DFT results

| formula | system | theory | remark | ⁶⁷Zn NQCC (C_Q) [MHz] |
|---|---|---|---|---|
| a-InGaZnO4 at a low density of 4.75 g/cm³ | Zn atom (bonded to 4 O; 3.61 Å from the defect) at an O vacancy holding one H (charge -1; as H on metal; the missing O was bonded to 2 In and 1 Ga; nearest metals Ga at 1.7 Å, In at 1.9 Å, Ga at 3.3 Å, Zn at 3.6 Å and In at 3.7 Å) | HSE06 on r²SCAN geometries | such values missed their lab check; a learned potential made the glass; it may ionize in a larger cell; metals trap two of the electrons, and in HSE06 such forms are almost never as stable as charge +1 | 29.8 |